- orthorhombic CoPd5 (Cmmm, no. 65), (100) face, 7.6 Å slab: PET-OMat-S (machine-learned potential) specific surface energy 1.59 J m⁻²
- chalcopyrite cadmium silicon diphosphide, Au substituting for Cd (AuCd), 1-in-10 replacement: AM05 (remark: doubtful: it includes the strain energy of another functional's geometry) substitution energy 0.96 eV
- tetragonal W2RhCo (I4/mmm, no. 139), Ti substituting for W (TiW), 1-in-16 replacement: r2SCAN+SOC density of states within about 0.4 eV of the Fermi energy 0.602 states/eV per atom
- Ta6SbAs8P3 (Cm), far pair: r²SCAN density of states within about 0.4 eV of the Fermi energy 0.134 states/eV per atom